Computed values

At the GGA-PBEsol level, BaSrZrS₂Te₂ in Cmcm (remark: doubtful: the cell and its end members may not have kept one structure) shows an E_mix (ref. Ba₂ZrS₂Te₂ and Sr₂ZrS₂Te₂, both I4/mmm) of 3.141 meV/atom.